V₂NbTaPbO₁₁ (R3m, #160) | DFT (r2SCAN) (remark: doubtful: the cell and its end members may not have kept one structure) | mixing energy relative to PbTa₂V₂O₁₁ and PbNb₂V₂O₁₁ in the R3̄m structure: -1.336 meV per atom